Calculated properties

[SevenNet-0 (machine-learned potential)] SrIr4Ga2Ge4 (space group I-42m): shear modulus (VRH average) = 29.02 GPa, VRH Young's modulus = 81.39 GPa, elastic tensor component C11 = 171.2 GPa, elastic tensor component C12 = 108.6 GPa, elastic tensor component C13 = 125.6 GPa, elastic tensor component C33 = 197.3 GPa
[GGA-PBEsol] LiIrF6 (space group R-3): magnetic moment per atom = 0.25 μB/atom
[GGA-PBEsol] ordered Zn0.125Cd0.875S (space group Cm): cell volume per atom = 24.1 Å^3/atom
[r²SCAN] Ta12Cr (space group R-3m), (10-11) surface, 13.8 Å film: calculated electronic band gap = 0.00 eV
[optB88-vdW] Mg2Au3Ag3 (space group Immm), (010) surface, 9.6 Å film (remark: doubtful: it includes the strain energy of another functional's geometry): surface energy γ = 0.88 J/m²
[r²SCAN] YZr2Zn9 (space group C2/m), Sc_Zr defect, 1 in 6: energy of substitution = -0.08 eV
[r²SCAN] CdAl4P4S (space group Cm) (remark: doubtful): average electron effective mass = 0.35 mₑ
[r²SCAN+rVV10] TeO3 (space group C2/m), atomically thin sheet, 2 layers: electron affinity (EA) = 6.34 eV
[r²SCAN] LaAuIn5 (space group P4/mmm): length of lattice vector a = 4.847 angstrom, unit-cell edge length c = 7.636 angstrom
[GGA-PBEsol] Ba5Bi3O (space group Fmmm), neutral V_Bi defect (site 3 of 3), 36-atom cell: density of states N(E) averaged over approximately EF ± 0.4 eV = 0.200 states/eV per atom
[r²SCAN] BaPdNiZn (space group R3m), Ca_Ba defect, 1 in 8: density of states N(E) averaged over approximately EF ± 0.4 eV = 0.524 states/eV per atom
[r²SCAN+rVV10] 2H delafossite AgAlO2, Fe_Ag defect, 1 in 8: energy of substitution = 0.47 eV